Computed values

| Formula | Functional | Remark | Result |
|---|---|---|---|
| Fm-3m Rh<sub>2</sub>P(100) on top of Pm-3m Ni<sub>3</sub>Ge(100) | r2SCAN+rVV10 | - | interfacial work of separation 4.81 J/m^2; shortest distance across the interface 2.47 Å; Φ(Rh<sub>2</sub>P) − Φ(Ni<sub>3</sub>Ge) -0.33 eV |
| R-3m TlErS<sub>2</sub>(0001) on top of R-3m Ba<sub>2</sub>PCl(0001) | r2SCAN+rVV10 | - | interfacial work of separation 0.17 J/m^2; shortest distance across the interface 3.19 Å; interfacial dipole -0.18 eV |
| P-3m1 SrMg<sub>2</sub>As<sub>2</sub>(10-11) on top of I222 Ag<sub>2</sub>BaSnS<sub>4</sub>(010) | r2SCAN+rVV10 | - | interfacial work of separation 0.40 J/m^2; shortest distance across the interface 2.55 Å; interfacial dipole -0.36 eV |
| R-3c Ni<sub>3</sub>C(01-12) on top of P6<sub>3</sub>/mmc V<sub>2</sub>AlC(0001) | r2SCAN+rVV10 | - | interfacial work of separation 4.90 J/m^2; shortest distance across the interface 2.24 Å; Φ(Ni<sub>3</sub>C) − Φ(V<sub>2</sub>AlC) 0.00 eV |
| P42/nmc Nb4O5(100) on F-43m GaAs(110) | r2SCAN+rVV10 | this method failed a lab check: work of separation | interfacial work of separation 2.02 J/m^2 |
| Pmn2<sub>1</sub> Ag<sub>3</sub>PS<sub>4</sub>(100) on top of P2/c MgWO<sub>4</sub>(11-1) | r2SCAN+rVV10 | - | interfacial work of separation 0.49 J/m^2; shortest distance across the interface 2.18 Å; interfacial dipole -0.21 eV |
| Fd-3m Gd<sub>2</sub>Ti<sub>2</sub>O<sub>7</sub>(110) on top of P-4m2 InGaP<sub>2</sub>(100) [zincblende (110)] | r2SCAN+rVV10 | - | interfacial work of separation 0.46 J/m^2; shortest distance across the interface 1.68 Å; interfacial dipole -1.32 eV |
| Al(111) in contact with LiYF<sub>4</sub>(112) | r2SCAN+rVV10 | this method failed a lab check: a work of adhesion's change between two substrates | interfacial work of separation 0.35 J/m^2; adhesion work (no more than twice the surface energy of the metal) 0.35 J/m^2; Young–Dupré contact angle 131 degrees |
| bilayer CuSe2Br | r2SCAN+rVV10 | - | work of adhesion 0.27 J/m^2; shear stiffness 20.1 GPa/nm; vdW gap between facing atomic planes 2.304 Å |
| I41/amd YSi2(001) on P-6m2 WC(10-10) | r2SCAN+rVV10 | - | interfacial work of separation 3.60 J/m^2; shortest distance across the interface 1.90 Å; Φ(YSi<sub>2</sub>) − Φ(WC) -0.90 eV |
| Fm-3m K<sub>2</sub>Se(110) on top of I4/mmm Bi<sub>2</sub>O<sub>2</sub>Se(103) | r2SCAN+rVV10 | - | interfacial work of separation 0.61 J/m^2; shortest distance across the interface 2.59 Å; interfacial dipole -1.47 eV |
| I4<sub>1</sub>/amd TiO<sub>2</sub>(101) on top of Cmce P(010) | r2SCAN+rVV10 | - | interfacial work of separation 0.33 J/m^2; shortest distance across the interface 2.98 Å; interfacial dipole 0.49 eV |
| Im-3m Nb(110) on top of Fm-3m Al(110) | r2SCAN+rVV10 | - | interfacial work of separation 3.62 J/m^2; shortest distance across the interface 2.70 Å; Φ(Nb) − Φ(Al) 0.55 eV |
| Ag(111) on Ta-ended TaN(10−12) (tungsten carbide structure) | r2SCAN+rVV10 | - | interfacial work of separation 2.69 J/m^2; adhesion work (no more than twice the surface energy of the metal) 2.48 J/m^2; Young–Dupré contact angle 0 degrees; interfacial distance 2.16 Å |
| Fm-3m Co(111) on top of R-3m Sb(0001) | r2SCAN+rVV10 | - | interfacial work of separation 1.65 J/m^2; shortest distance across the interface 2.63 Å; Φ(Co) − Φ(Sb) 0.88 eV |
| Im-3m Cr(100) on top of P4/mmm MnPt(001) | r2SCAN+rVV10 | - | interfacial work of separation 4.80 J/m^2; shortest distance across the interface 2.70 Å; Φ(Cr) − Φ(MnPt) -1.35 eV |
| P4/mmm FePt(100) on top of Cmcm Al<sub>2</sub>TiO<sub>5</sub>(011) | r2SCAN+rVV10 | this method failed a lab check: work of separation | interfacial work of separation 0.75 J/m^2 |
| P-3m1 SiTe<sub>2</sub>(0001) on top of R-3c AlF<sub>3</sub>(10-11) | r2SCAN+rVV10 | this method failed a lab check: work of separation | interfacial work of separation 0.16 J/m^2 |
| Fm-3m AgCl(100) on top of Pa-3 PtP<sub>2</sub>(100) | r2SCAN+rVV10 | - | interfacial work of separation 1.26 J/m^2; shortest distance across the interface 2.39 Å; interfacial dipole -0.54 eV |
| Pd(111) in contact with SrSnO<sub>3</sub>(001) | r2SCAN+rVV10 | this method failed a lab check: a work of adhesion's change between two substrates | interfacial work of separation 1.59 J/m^2; adhesion work (no more than twice the surface energy of the metal) 1.59 J/m^2; Young–Dupré contact angle 99 degrees |
| Cu(111) in contact with tetragonal zirconia-structured HfO<sub>2</sub>(101) | r2SCAN+rVV10 | this method failed a lab check: a work of adhesion's change between two substrates | interfacial work of separation 0.90 J/m^2; adhesion work (no more than twice the surface energy of the metal) 0.90 J/m^2; Young–Dupré contact angle 121 degrees |
| Cmcm BaPd(010) on top of Pnma PtSi(011) | r2SCAN+rVV10 | - | interfacial work of separation 1.93 J/m^2; shortest distance across the interface 2.33 Å; Φ(BaPd) − Φ(PtSi) -2.90 eV |
| Pb(111) in contact with Ti-terminated TiB<sub>2</sub>(0001) | r2SCAN+rVV10 | - | interfacial work of separation 2.89 J/m^2; adhesion work (no more than twice the surface energy of the metal) 0.93 J/m^2; Young–Dupré contact angle 0 degrees; interfacial distance 2.46 Å |
| P-4m2 AlGaAs<sub>2</sub>(112) [zincblende (110)] on top of Pbcn CaNb<sub>2</sub>O<sub>6</sub>(100) | r2SCAN+rVV10 | - | interfacial work of separation 0.64 J/m^2; shortest distance across the interface 1.78 Å; interfacial dipole 2.60 eV |
| Fm-3m TiC(100) on top of R-3m NaScO<sub>2</sub>(10-14) | r2SCAN+rVV10 | this method failed a lab check: work of separation | interfacial work of separation 0.57 J/m^2 |
| P6<sub>3</sub>/mmc BN(0001) on top of P6<sub>3</sub>/mmc Na<sub>3</sub>Sb(0001) | r2SCAN+rVV10 | - | interfacial work of separation 0.25 J/m^2; shortest distance across the interface 2.80 Å; interfacial dipole -0.35 eV |
| Fd-3m ZrW<sub>2</sub>(111) on top of P6<sub>3</sub>/mmc Ti<sub>2</sub>AlC(0001) | r2SCAN+rVV10 | - | interfacial work of separation 5.88 J/m^2; shortest distance across the interface 2.80 Å; Φ(ZrW<sub>2</sub>) − Φ(Ti<sub>2</sub>AlC) 0.31 eV |
| Pm-3m ZrRh3(100) on Fm-3m YP(100) | r2SCAN+rVV10 | - | interfacial work of separation 4.22 J/m^2; shortest distance across the interface 2.40 Å; Φ(ZrRh<sub>3</sub>) − Φ(YP) 0.74 eV |
| P6<sub>3</sub>/mmc MoS<sub>2</sub>(0001) on top of P3<sub>1</sub>21 GaPO<sub>4</sub>(0001) | r2SCAN+rVV10 | - | interfacial work of separation 0.30 J/m^2 |
| Cr(110) in contact with Zr-terminated ZrB<sub>2</sub>(0001) | r2SCAN+rVV10 | - | interfacial work of separation 4.65 J/m^2; adhesion work (no more than twice the surface energy of the metal) 4.65 J/m^2; Young–Dupré contact angle 61 degrees; interfacial distance 2.56 Å |
| Fm-3m ErSb(100) on top of P2<sub>1</sub>/c Ag<sub>2</sub>SiS<sub>3</sub>(001) | r2SCAN+rVV10 | this method failed a lab check: work of separation | interfacial work of separation 0.58 J/m^2 |
| Rh(111) in contact with BaO-terminated BaSnO<sub>3</sub>(001) | r2SCAN+rVV10 | this method failed a lab check: a work of adhesion's change between two substrates | interfacial work of separation 0.89 J/m^2; adhesion work (no more than twice the surface energy of the metal) 0.89 J/m^2; Young–Dupré contact angle 132 degrees |